Calculated properties

A (112)-oriented surface of TiN (titanium nitride) [Fm-3m] (unreconstructed step vicinal to Ti-terminated (111), second-lowest-energy edge termination in PBEsol at midway chemical potentials, least-coordinated atom Ti with 3 neighbours, 0.33 excess N per step period relative to bulk and terraces) was studied in LDA on rescaled PBEsol geometries (remark: not checked against measurements), where its work function equals 4.11 eV. As measured, TiN (Fm-3m) has a work function of 4.7 eV. gaseous RhS (name: rhodium monosulfide) was studied in binary-encounter-Bethe (BEB) theory on G0W0 levels//ωB97X-D3(BJ) (remark: not checked against measurements), where its total ionization cross section at an incident electron energy of 10 eV equals 0.660 Å², its total ionization cross section at an incident electron energy of 12 eV equals 1.89 Å², its total ionization cross section at an incident electron energy of 15 eV equals 3.85 Å², its total ionization cross section at an incident electron energy of 20 eV equals 6.31 Å², its total ionization cross section at an incident electron energy of 30 eV equals 9.27 Å² and its total ionization cross section at an incident electron energy of 50 eV equals 11.2 Å².